Simulation summary

Crystal	Symmetry	System	Theory	Remark	Result
ordered Mg0.5Zn0.5Se	I-42d	Ag_Mg defect, 1 out of 8	DFT-r2SCAN	doubtful	total spin moment m_s of the cell 0.335 μB; largest atomic spin magnetic moment 0.057 μB
ordered In0.5Al1.5BP3	P3m1	Si_Al defect (site 1 of 3), 1 out of 9	DFT-r2SCAN	doubtful	total spin moment m_s of the cell 0.250 μB; largest atomic spin magnetic moment 0.016 μB
two-layer pseudowollastonite (CaSiO3)	C2/c	Hf substituting for Ca (site 2 of 2), 1 in 6	DFT-r2SCAN	-	total spin moment m_s of the cell 2 μB
CaTlI3	-	Cd_Tl defect in a sheet, 1 out of 6	DFT-r2SCAN	-	total spin moment m_s of the cell 1 μB; largest atomic spin magnetic moment 0.427 μB
SrGeN2	P21/c	V_Ge^{0} defect, supercell size: 32 atoms	DFT-r2SCAN	-	total spin moment m_s of the cell 4 μB; largest atomic spin magnetic moment 0.794 μB
SrLa2HfO6	R3	neutral Sr vacancy, 40-atom cell	SCAN+rVV10	-	total spin moment m_s of the cell 2 μB; largest atomic spin magnetic moment 0.265 μB
Sn7ZnO8	Amm2	Cu substituting for Sn (site 2 of 5), 1 in 14	rVV10	-	total spin moment m_s of the cell 1 μB; largest atomic spin magnetic moment 0.565 μB
Sc4CdZnO8	F-43m	neutral Zn-on-Sc antisite, 28-atom cell	r2SCAN+D3(BJ)-ATM	-	total spin moment m_s of the cell 1 μB; largest atomic spin magnetic moment 0.168 μB
Cs2SbSnH	P-1	neutral Cu interstitial, 30-atom cell	DFT (LDA)	-	total spin moment m_s of the cell 1 μB; largest atomic spin magnetic moment 0.507 μB
Li2MgI4	Cmmm	neutral I vacancy (5-fold site), 42-atom cell	DFT-r2SCAN	-	total spin moment m_s of the cell 1 μB; largest atomic spin magnetic moment 0.236 μB
Mn3Al9Si	P63/mmc	Ag substituting for Mn, 1 in 6	PBEsol+SOC	doubtful: the moment doesn't fit the electron count, so bands are partly filled on this k-mesh	total spin moment m_s of the cell 4.218 μB; largest atomic spin magnetic moment 1.041 μB; maximum absolute site-resolved orbital moment m_orb 0.021 μB
MgMoN2	P63/mmc	Er substituting for Mo, 1 in 8	r2SCAN+SOC	doubtful	total spin moment m_s of the cell 3.355 μB; largest atomic spin magnetic moment 2.982 μB; maximum absolute site-resolved orbital moment m_orb 2.265 μB
NbNiSi2	P4/nmm	Si_Nb^{0} defect, supercell size: 32 atoms	rVV10	doubtful	total spin moment m_s of the cell 1.436 μB
BaBiO3	R3	Ge_Bi defect (site 2 of 2), 1 out of 8	DFT-r2SCAN	-	total spin moment m_s of the cell 1 μB; largest atomic spin magnetic moment 0.139 μB
karrooite (MgTi2O5)	Cmcm	Zn substituting for Ti, 1 in 12	r2SCAN+rVV10	-	total spin moment m_s of the cell 2 μB; largest atomic spin magnetic moment 0.568 μB
Sr3Al3Ge2SbO14	P321	Ag substituting for Sr, 1 in 6	DFT-PBEsol	-	total spin moment m_s of the cell 1 μB; largest atomic spin magnetic moment 0.373 μB